Simulation summary

Calculations on the reaction MoO2* → MoO* + O* on Si-terminated hexagonal MoSi2(10-11) with r2SCAN+rVV10//rev-vdW-DF2 (remark: the same calculation in rev-vdW-DF2 missed its lab check) yield an activation barrier from the adsorbed reactant of 0.92 eV.
With r2SCAN+rVV10//rev-vdW-DF2, we obtain for the reaction Ru(Me-amd)2(CO)2* → Ru(Me-amd)2(CO)* + CO* on Ru(0001) precovered with 5.0 H per nm² (1.59 nm² cell, Me-amd: N,N'-dimethylacetamidinate) (remark: the same calculation in rev-vdW-DF2 missed its lab check on clean surfaces' barriers; the search may have missed a lower arrangement of the layer) an activation barrier from the adsorbed reactant of 0.69 eV, an energy of the transition state relative to the gas-phase reactant of -3.59 eV and an energy of the transition state less that on the clean surface, both relative to the gas of 0.23 eV.
With optB88-vdW//rev-vdW-DF2, we obtain for the reaction [CH3][N]1[Si]2[N]([CH3])[C]12[CH3]* → cyclo[C(CH3)(NCH3)N(CH3)Si]* on Ir(111) (remark: the same calculation in rev-vdW-DF2 missed its lab check; only an estimate, as no saddle converged; further bonds break past the saddle) an activation barrier from the adsorbed reactant of 1.19 eV.
With r2SCAN+rVV10//rev-vdW-DF2, we obtain for the elementary step Mo(CH2CHCHCH2)* + * → Mo(CH2CHCCH2)* + H* on Mo(110) (remark: the same calculation in rev-vdW-DF2 missed its lab check) an activation barrier from the adsorbed reactant of 0.96 eV.